r²SCAN+rVV10 run on monoclinic Co1 Se4 Ti1 [P2/m, no. 10] finished: n(Co 3d) per atom summed over filled states = 7.7, DOS-weighted average of E − EF over occupied Co 3d states = -1.80 eV, n(Ti 3d) per atom summed over filled states = 2.7, DOS-weighted average of E − EF over occupied Ti 3d states = -2.73 eV, n(Se 4p) per atom summed over filled states = 4.4, DOS-weighted average of E − EF over occupied Se 4p states = -3.02 eV
r2SCAN meta-GGA run on tetragonal ordered Hf0.5Ti0.5NiCuGa [P-4m2, no. 115] finished: n(Hf 5d) per atom summed over filled states = 3.3, DOS-weighted average of E − EF over occupied Hf 5d states = -2.91 eV, n(Ti 3d) per atom summed over filled states = 3.0, DOS-weighted average of E − EF over occupied Ti 3d states = -2.19 eV, n(Ni 3d) per atom summed over filled states = 8.8, DOS-weighted average of E − EF over occupied Ni 3d states = -2.09 eV
r2SCAN meta-GGA run on Ba2InZrO6 [Fm-3m] finished: n(Zr 4d) per atom summed over filled states = 1.9, DOS-weighted average of E − EF over occupied Zr 4d states = -2.54 eV, n(O 2p) per atom summed over filled states = 5.1, DOS-weighted average of E − EF over occupied O 2p states = -1.50 eV
r²SCAN+U run on orthorhombic CmTiO3 [Pnma, no. 62] finished: number of electrons in occupied 6d states per curium atom = 1.2, centroid of the occupied Cm 6d PDOS (VBM set to zero) = -5.49 eV, number of electrons in occupied 5f states per curium atom = 7.1, centroid of the occupied Cm 5f PDOS (VBM set to zero) = -2.93 eV, n(Ti 3d) per atom summed over filled states = 2.1, occupied Ti 3d band center relative to the valence band maximum = -3.68 eV
r²SCAN+U run on orthorhombic Co1 Cu1 Ga1 O4 [Imma, no. 74] finished: n(Cu 3d) per atom summed over filled states = 9.0, occupied Cu 3d band center relative to the valence band maximum = -5.04 eV, n(Co 3d) per atom summed over filled states = 7.1, occupied Co 3d band center relative to the valence band maximum = -2.86 eV, n(Ga 4s) per atom summed over filled states = 0.5, occupied Ga 4s band center relative to the valence band maximum = -6.30 eV
r2SCAN meta-GGA run on monoclinic La1 Mn1 O1 Se2 [C2/m, no. 12] finished: n(O 2p) per atom summed over filled states = 4.8, DOS-weighted average of E − EF over occupied O 2p states = -4.39 eV, n(Se 4p) per atom summed over filled states = 4.6, DOS-weighted average of E − EF over occupied Se 4p states = -2.99 eV
r²SCAN+rVV10 run on triclinic Ga1 In1 S3 Te1 Zn1 [P1, no. 1] finished: n(Zn 3d) per atom summed over filled states = 10, occupied Zn 3d band center relative to the valence band maximum = -6.42 eV, n(In 5s) per atom summed over filled states = 1.0, occupied In 5s band center relative to the valence band maximum = -6.17 eV, n(In 5p) per atom summed over filled states = 1.6, n(Ga 4s) per atom summed over filled states = 1.0
r2SCAN meta-GGA run on monoclinic Cl3 Na2 O12 Te4 Y3 [C2/c, no. 15] finished: n(Cl 3p) per atom summed over filled states = 5.7, occupied Cl 3p band center relative to the valence band maximum = -1.18 eV, n(O 2p) per atom summed over filled states = 5.0, occupied O 2p band center relative to the valence band maximum = -2.39 eV
r2SCAN meta-GGA run on hexagonal Ac1 Ba3 Ir2 O9 [P63/mmc, no. 194] finished: n(Ir 5d) per atom summed over filled states = 6.5, DOS-weighted average of E − EF over occupied Ir 5d states = -4.18 eV, n(O 2p) per atom summed over filled states = 4.9, DOS-weighted average of E − EF over occupied O 2p states = -3.42 eV
r²SCAN+rVV10 run on cubic Ca1 Se8 Y6 [Fm-3m, no. 225] finished: n(Y 4d) per atom summed over filled states = 2.1, n(Se 4p) per atom summed over filled states = 4.7, DOS-weighted average of E − EF over occupied Se 4p states = -4.63 eV
r2SCAN meta-GGA run on tetragonal Cu1 Ni2 Ti2 [P4/mbm, no. 127] finished: n(Ti 3d) per atom summed over filled states = 3.0, DOS-weighted average of E − EF over occupied Ti 3d states = -2.27 eV, n(Ni 3d) per atom summed over filled states = 8.8, DOS-weighted average of E − EF over occupied Ni 3d states = -2.63 eV, n(Cu 3d) per atom summed over filled states = 9.7, DOS-weighted average of E − EF over occupied Cu 3d states = -3.07 eV
r2SCAN meta-GGA run on tetragonal Eu1 In7 Pd2 [I4/mmm, no. 139] finished: n(Eu 5d) per atom summed over filled states = 2.2, DOS-weighted average of E − EF over occupied Eu 5d states = -2.65 eV, n(Eu 4f) per atom summed over filled states = 6.8, DOS-weighted average of E − EF over occupied Eu 4f states = -0.47 eV, n(Pd 4d) per atom summed over filled states = 9.3, DOS-weighted average of E − EF over occupied Pd 4d states = -3.39 eV